* otherwise H-terminated Si(110), band of the umbrella of SiH3 bonded to Si (one mode per cell) at the reacting site before the step SiH3* → SiH* + H2(g) (at two bonded surface atoms (Si-SiH3 and Si-H)), 1.3 nm² cell: DFT-PBEsol harm. freq. 810 cm-1